Calculated properties

In-Ga-Zn oxide (amorphous, 1:4:1 metal atomic ratio), Ga atom (bonded to 4 O; 2.33 Å from the defect) at interstitial H (charge -1; as a hydroxyl; nearest metals Ga at 2.3 Å, Zn at 2.6 Å, Ga at 2.6 Å, In at 2.8 Å and Zn at 2.9 Å) by r2SCAN (remark: such values missed their lab check; a learned potential made the glass; metals trap two of the electrons, and in HSE06 such forms are almost never as stable as charge +1; includes a lasting rearrangement of the glass) → ⁷¹Ga quadrupolar coupling constant C_Q 26.8 MHz, ηQ 0.24
amorphous Ga-Zn oxide (Ga:Zn = 5:1), Ga atom (bonded to 4 O; 2.82 Å from the defect) at interstitial H (charge -1; as H on metal; nearest metals Ga at 1.5 Å, Ga at 2.7 Å, Ga at 2.8 Å, Ga at 3.2 Å and Zn at 3.4 Å) by r2SCAN (remark: such values missed their lab check; a learned potential made the glass; usually not the lowest form at this charge) → ⁷¹Ga quadrupolar coupling constant C_Q -8.0 MHz, ηQ 0.58
amorphous indium gallium oxide with an atomic In:Ga ratio of 1:5, Ga atom (bonded to 4 O; 3.61 Å from the defect) at an O vacancy holding two H (charge 0; as two H on metals; the missing O was bonded to 1 In and 2 Ga; nearest metals Ga at 2.0 Å, In at 2.0 Å, Ga at 2.4 Å, Ga at 3.0 Å and Ga at 3.2 Å) by HSE06 on r2SCAN geometries (remark: such values missed their lab check; a learned potential made the glass; the sign means little, as η is near 1) → ⁷¹Ga quadrupolar coupling constant C_Q 17.2 MHz
amorphous gallium zinc oxide with an atomic Ga:Zn ratio of 2:1, Ga atom (bonded to 4 O; 2.64 Å from the defect) at interstitial H (charge +1; as a hydroxyl; nearest metals Ga at 2.4 Å, Ga at 2.4 Å, Ga at 2.6 Å, Ga at 2.9 Å and Ga at 2.9 Å) by HSE06 on r2SCAN geometries (remark: such values missed their lab check; a learned potential made the glass; includes a lasting rearrangement of the glass) → ⁷¹Ga quadrupolar coupling constant C_Q 13.7 MHz
amorphous indium gallium oxide with an atomic In:Ga ratio of 1:2, Ga atom (bonded to 4 O; 2.77 Å from the defect) at an O vacancy with one H 2.3 Å away (charge -1; as H on metal; the missing O was bonded to 1 In and 3 Ga; the metals nearest to the vacant site are Ga at 1.6 Å, Ga at 1.7 Å, Ga at 2.3 Å, In at 2.7 Å and Ga at 3.3 Å) by HSE06 on r2SCAN geometries (remark: such values missed their lab check; a learned potential made the glass; metals trap two of the electrons, and in HSE06 such forms are almost never as stable as charge +1) → ⁷¹Ga quadrupolar coupling constant C_Q -17.2 MHz